FeNi3(0001) surface (P63/mmc), 6.0 Å film
functional: PBEsol+DMFT
largest lasting magnetic moment of any d shell in the paramagnetic regime: 2.731 μ_B
maximum short-time (τ = 0) d-shell moment: 2.882 μ_B

Mn2Rh6B (Fm-3m), (111) surface, 8.9 Å film
functional: PBEsol+DMFT
largest lasting magnetic moment of any d shell in the paramagnetic regime: 4.158 μ_B
maximum short-time (τ = 0) d-shell moment: 4.235 μ_B

WCoYNaO6 (P21)
functional: PBEsol+DMFT
largest lasting magnetic moment of any d shell in the paramagnetic regime: 2.830 μ_B
maximum short-time (τ = 0) d-shell moment: 2.866 μ_B

GaZn11Mn (Cm)
functional: PBEsol+DMFT
largest lasting magnetic moment of any d shell in the paramagnetic regime: 1.964 μ_B
maximum short-time (τ = 0) d-shell moment: 2.579 μ_B
m*/m_band: 2.764

Y2Co2Ga (C2/m)
functional: PBEsol+DMFT
largest lasting magnetic moment of any d shell in the paramagnetic regime: 0.300 μ_B
maximum short-time (τ = 0) d-shell moment: 1.450 μ_B

Al2FeSc (P4/mmm), neutral V_Fe defect, 32-atom cell
functional: PBEsol+DMFT
largest lasting magnetic moment of any d shell in the paramagnetic regime: 0.536 μ_B
maximum short-time (τ = 0) d-shell moment: 1.711 μ_B

ilmenite NiTiO3 (R-3)
functional: PBEsol+DMFT
remark: not the ground state
largest lasting magnetic moment of any d shell in the paramagnetic regime: 1.855 μ_B
maximum short-time (τ = 0) d-shell moment: 1.899 μ_B

CoTi3Zr3Se2 (P31m)
functional: PBEsol+DMFT
largest lasting magnetic moment of any d shell in the paramagnetic regime: 0.145 μ_B
maximum short-time (τ = 0) d-shell moment: 1.625 μ_B

Bi2Fe (I4/mcm)
functional: PBEsol+DMFT
largest lasting magnetic moment of any d shell in the paramagnetic regime: 2.104 μ_B
maximum short-time (τ = 0) d-shell moment: 2.457 μ_B

InGaMn (Amm2)
functional: PBEsol+DMFT
largest lasting magnetic moment of any d shell in the paramagnetic regime: 1.820 μ_B
maximum short-time (τ = 0) d-shell moment: 2.579 μ_B
m*/m_band: 4.160

NiCo3(100) surface (I4/mmm), 7.0 Å film
functional: PBEsol+DMFT
largest lasting magnetic moment of any d shell in the paramagnetic regime: 1.386 μ_B
maximum short-time (τ = 0) d-shell moment: 1.797 μ_B
m*/m_band: 3.407

NiVGe (P21/m)
functional: PBEsol+DMFT
largest lasting magnetic moment of any d shell in the paramagnetic regime: 0.162 μ_B
maximum short-time (τ = 0) d-shell moment: 1.863 μ_B
m*/m_band: 1.337

NiBa2O4 (I4/mmm), K_Ba defect, 10% K
functional: PBEsol+DMFT
largest lasting magnetic moment of any d shell in the paramagnetic regime: 0.221 μ_B
maximum short-time (τ = 0) d-shell moment: 1.256 μ_B

CuNi2Co (P4/mmm), neutral V_Co defect, 32-atom cell
functional: PBEsol+DMFT
largest lasting magnetic moment of any d shell in the paramagnetic regime: 1.243 μ_B
maximum short-time (τ = 0) d-shell moment: 1.741 μ_B

Ti3Ru4Al (I4/mmm), (100) surface, 4.3 Å film
functional: PBEsol+DMFT
largest lasting magnetic moment of any d shell in the paramagnetic regime: 0.106 μ_B
maximum short-time (τ = 0) d-shell moment: 1.549 μ_B
m*/m_band: 1.156

MnZrGe (I4/mmm)
functional: PBEsol+DMFT
largest lasting magnetic moment of any d shell in the paramagnetic regime: 3.190 μ_B
maximum short-time (τ = 0) d-shell moment: 3.445 μ_B

Ti2TaSr3O9 (P-3m1)
functional: PBEsol+DMFT
largest lasting magnetic moment of any d shell in the paramagnetic regime: 0.164 μ_B
maximum short-time (τ = 0) d-shell moment: 1.247 μ_B

NiPt2Hf (P4/mmm)
functional: PBEsol+DMFT
largest lasting magnetic moment of any d shell in the paramagnetic regime: 0.032 μ_B
maximum short-time (τ = 0) d-shell moment: 1.006 μ_B

Cr2MnSe4 (P-1), neutral V_Cr defect, 28-atom cell
functional: PBEsol+DMFT
largest lasting magnetic moment of any d shell in the paramagnetic regime: 4.369 μ_B
maximum short-time (τ = 0) d-shell moment: 4.451 μ_B

Co2NiGe2(11-20) surface (P-6m2), 7.7 Å film
functional: PBEsol+DMFT
remark: not the ground state
largest lasting magnetic moment of any d shell in the paramagnetic regime: 0.627 μ_B
maximum short-time (τ = 0) d-shell moment: 1.525 μ_B
m*/m_band: 2.017

CdCu2GeS3Te (Cm), Mn_Cu defect, 1 in 8
functional: PBEsol+DMFT
largest lasting magnetic moment of any d shell in the paramagnetic regime: 4.740 μ_B
maximum short-time (τ = 0) d-shell moment: 4.769 μ_B

RuW2HfO8 (Cmm2)
functional: PBEsol+DMFT
largest lasting magnetic moment of any d shell in the paramagnetic regime: 0.055 μ_B
maximum short-time (τ = 0) d-shell moment: 1.277 μ_B
m*/m_band: 1.025

V15ZrC8S8 (P3m1)
functional: PBEsol+DMFT
largest lasting magnetic moment of any d shell in the paramagnetic regime: 0.261 μ_B
maximum short-time (τ = 0) d-shell moment: 1.819 μ_B

VTi6ZrN4 (Amm2)
functional: PBEsol+DMFT
largest lasting magnetic moment of any d shell in the paramagnetic regime: 0.283 μ_B
maximum short-time (τ = 0) d-shell moment: 1.934 μ_B